We ran r²SCAN+rVV10 on NaSb (P6_3/mmc, hexagonal) (initial structure: wurtzite) and found that its density of states within about 0.2 eV of the Fermi level is 0.675 states/eV per atom.